Computed values

1. TiCo2Al2 in I4/mmm: DFT (PBE) C13 129.6 GPa, C33 164.7 GPa, C44 124.6 GPa, maximum atom-resolved spin moment 1.328 μ_B, Poisson's ratio νH in the Hill approximation 0.293, polycrystalline P-wave velocity 6.516 km/s
2. CoAl3 in P4/mmm: DFT (PBE) C13 59.65 GPa, C33 156.4 GPa, C44 7.45 GPa, directionally averaged bare plasma frequency 6.192 eV, intraband plasma frequency ωp (E ∥ ab) 6.221 eV, ωp ∥ c 6.133 eV
3. Hg1 Mg2 Se1 Te2 in I-4m2, no. 119: PBEsol+D3 C13 39.16 GPa, C33 42.08 GPa, C44 14.69 GPa, Poisson's ratio νH in the Hill approximation 0.386, polycrystalline P-wave velocity 3.303 km/s, speed of sound (shear waves, polycrystal) 1.421 km/s
4. S8 Sn3 Zr1 in R-3m, no. 166: DFT (PBE) C13 16.99 GPa, C33 74.80 GPa, C44 19.88 GPa, Poisson's ratio νH in the Hill approximation 0.243, polycrystalline P-wave velocity 4.089 km/s, speed of sound (shear waves, polycrystal) 2.382 km/s
5. Ba3 Hf2 O9 Pb1 in P4/mmm, no. 123: DFT (r2SCAN) C13 82.06 GPa, C33 295.5 GPa, C44 86.36 GPa
6. ScBN2 in P4/mmm: DFT (PBE) C13 133.0 GPa, C33 334.5 GPa, C44 113.0 GPa
7. Si2 Ta1 Zr1 in P4/mmm, no. 123: DFT (PBEsol) C13 39.68 GPa, C33 361.5 GPa, C44 27.90 GPa, Poisson's ratio νH in the Hill approximation 0.320, polycrystalline P-wave velocity 5.381 km/s, speed of sound (shear waves, polycrystal) 2.769 km/s
8. Ga1 In1 S2 in R3m, no. 160: PBE+D3(BJ) C13 11.50 GPa, C33 36.42 GPa, C44 11.58 GPa
9. Al3 As2 Sb1 in I-4m2, no. 119: DFT-LDA C13 49.63 GPa, C33 100.8 GPa, C44 48.76 GPa
10. Al4TeSeS2 in P3m1: PBE+D3(BJ) C13 10.13 GPa, C33 35.21 GPa, C44 9.57 GPa
11. Al3As2P in P3m1: DFT (PBEsol) C13 40.77 GPa, C33 149.1 GPa, C44 36.45 GPa, Poisson's ratio νH in the Hill approximation 0.272, empirical Vickers hardness estimate 6.256 GPa, polycrystalline P-wave velocity 6.344 km/s
12. Ag1 Cl1 Se1 Sr1 in P4/nmm, no. 129: DFT (PBE) C13 28.24 GPa, C33 51.01 GPa, C44 14.87 GPa, Poisson's ratio νH in the Hill approximation 0.322, polycrystalline P-wave velocity 3.380 km/s, speed of sound (shear waves, polycrystal) 1.734 km/s
13. C2 Nb1 Ti1 in P4/mmm, no. 123: DFT (PBE) C13 109.7 GPa, C33 626.6 GPa, C44 185.4 GPa, Poisson's ratio νH in the Hill approximation 0.201, polycrystalline P-wave velocity 9.347 km/s, speed of sound (shear waves, polycrystal) 5.721 km/s
14. Al2 Cd1 in P-3m1, no. 164: DFT-LDA C13 62.35 GPa, C33 90.79 GPa, C44 12.14 GPa, Poisson's ratio νH in the Hill approximation 0.407, polycrystalline P-wave velocity 4.323 km/s, speed of sound (shear waves, polycrystal) 1.714 km/s
15. Mo2 S7 Se1 W2 in P3m1, no. 156: PBE+D3(BJ) C13 11.22 GPa, C33 66.78 GPa, C44 21.70 GPa, Poisson's ratio νH in the Hill approximation 0.202
16. C2 Si1 Ti1 in P3m1, no. 156: DFT (PBEsol) C13 114.6 GPa, C33 331.7 GPa, C44 42.80 GPa, Poisson's ratio νH in the Hill approximation 0.325, polycrystalline P-wave velocity 9.004 km/s, speed of sound (shear waves, polycrystal) 4.589 km/s